DFT results

When intact adsorbed BuNH2 on Al2O3 (amorphous, 7.2 surface OH per nm²) (at a coverage of 0.90/nm²) is calculated with r²SCAN on r²SCAN+rVV10 geometries (remark: one small patch, and a learned potential made the glass; the surface is metastable, as it has a lower form), the adsorbate-induced VL shift vs. the surface before adsorption is -0.72 eV.
When C on Si's site next to Mg on Si's site in 4H-SiC [P63mc] (4H polytype, charge 0, C1 but nearly Cs symmetry, local vibrational mode: the highest of 4, mainly a stretch of C-C) is calculated with DFT-r2SCAN (remark: the ground state's spin is unsure), the mode kinetic energy fraction on the defect C is 0.53, the proportion of the vibrational mode's kinetic energy localised on one carbon atom 1.42 Å from the defect's carbon is 0.43 and the angle of the mode eigenvector to the crystallographic c axis at the defect's carbon atom is 9 deg.
We ran DFT-r2SCAN on interstitial O (O_i) in alpha-quartz SiO2 (charge 0, atom: O with 1 O at 1.48 Å and 1 Si at 1.66 Å, part of the defect) and found that its net Bader charge on O in the ground state is -0.80 e and its O Bader charge variation ΔQ with respect to the perfect lattice is 0.82 e.
When the reaction MeSH → SMe* + H* (by S-H scission, on the surface's metal atoms; MeSH = methanethiol) on pristine (100) surface of TiN (1.16 nm² supercell, gas pressure 10 Pa) is calculated with transition-state theory on rev-vdW-DF2//r²SCAN+rVV10 (remark: this method missed its lab check on sticking probabilities; a structure isn't fully relaxed), the Arrhenius activation energy referenced to the adsorbed state at 250 °C is 0.51 eV, the log k (base 10, k in s⁻¹) for the surface reaction from the adsorbed state at 250 °C is 7.6, the log10 kr (reverse reaction, kr in s⁻¹) at 250 °C is 5.8 and the log10 γ (γ = reaction probability per collision) at 250 °C is -2.6.